Calculated properties

Formula & System & Theory & Mean length of its Ge-Ge bonds to the surface (before the kick) [Å] & Mean Ge-H bond length within the group (before the kick) [Å] & sum of Bader charges over the group's atoms prior to recoil [e] \\
\hline
dimerized Si$_{0.5}$Ge$_{0.5}$(100) (2×1) precovered with one H per dimer atom and loaded with an additional 3.3 HCl per nm² & recoil ejection of GeH2 from the surface, kick along the outward normal to the group GeH2 as a whole, which has 2 Ge-Ge bonds to the surface and whose Ge lies 3.37 Å below the highest atom, 1.22 nm² cell at 0 K & r2SCAN & 2.41 & 1.54 & 0.02 \\